DFT results

near-interfacial V_N (F added) in Si3N4/Si(001), 2.1 Å into the amorphous Si3N4 from interface 1
functional: r²SCAN
remark: one site in one model; includes a wider rearrangement of the stack; the defect moves or rebonds away from this site; not checked against measurements
detachment energy of fluorine as a free atom, with the charge state staying at 0: 7.81 eV
BE relative to gas-phase atomic F (EF = (EC + EV)/2 of Si, positive = favorable binding): 7.81 eV
BE relative to gas-phase atomic F (EC − EF = 0 in Si, positive = favorable binding): 7.81 eV

nitrogen on the oxygen site with added fluorine near the interface of a-SiO2 on a-InGaZnO4, 3.0 Å into the amorphous InGaZnO4 from interface 1
functional: r²SCAN
remark: one site in one model; includes a wider rearrangement of the stack; an unsure charge correction; its depth differs with its charge; not checked against measurements
detachment energy of fluorine as a free atom, with the charge state staying at +5: 0.82 eV
detachment energy of fluorine as a free atom, with the charge state staying at +4: 5.41 eV
detachment energy of fluorine as a free atom, with the charge state staying at +3: 4.00 eV
detachment energy of fluorine as a free atom, with the charge state staying at +2: 4.52 eV
binding energy of F relative to a free F atom (positive if bound), Fermi level at the VBM of amorphous InGaZnO4: 3.06 eV
F binding energy with EF at midgap of a-InGaZnO4 (free-atom reference, positive = bound): 3.81 eV

an O vacancy with added F near the interface of amorphous HfO2 on amorphous Al2O3, 5.5 Å into the amorphous HfO2 from interface 1
functional: r²SCAN
remark: one site in one model; includes a wider rearrangement of the stack; not checked against measurements
detachment energy of fluorine as a free atom, with the charge state staying at +1: 7.31 eV
binding energy Eb referenced to an isolated F atom, positive for a bound state, for the Fermi level at the conduction band minimum of amorphous HfO2: 6.21 eV

aluminum on the gallium site with added fluorine near the interface of a-HfO2 on a-InGaZnO4, 6.4 Å into the amorphous InGaZnO4 from interface 1
functional: r²SCAN
remark: one site in one model; not checked against measurements
binding energy of F relative to a free F atom (positive if bound), Fermi level at the VBM of amorphous InGaZnO4: 2.17 eV
F binding energy with EF at midgap of a-InGaZnO4 (free-atom reference, positive = bound): 2.92 eV
binding energy Eb referenced to an isolated F atom, positive for a bound state, for the Fermi level at the conduction band minimum of amorphous InGaZnO4: 3.68 eV